Computed values

Formula, Symmetry, Case, Functional, Remark, Defect formation energy [eV]
Y2FeC2, C2/m, "neutral Y vacancy (5-fold site), 30-atom cell, from the pure elements", DFT-PBEsol, -, 4.5
Co₄PtNi, P6/mmm, "neutral Pt-site vacancy, 36-atom host supercell, chemical potentials taken from the elemental phases", DFT-PBEsol, doubtful: a reported test of magnetic order or of stability may not show what is said of it, 2.0
TlCuSe, P4/nmm, "neutral Cu vacancy, 24-atom cell, from the pure elements", rev-vdW-DF2, -, 0.0
Ba₂CN₂Br₂, C2/m, "neutral Ba-site vacancy, 28-atom host supercell, chemical potentials taken from the elemental phases", r²SCAN+rVV10, -, 8.5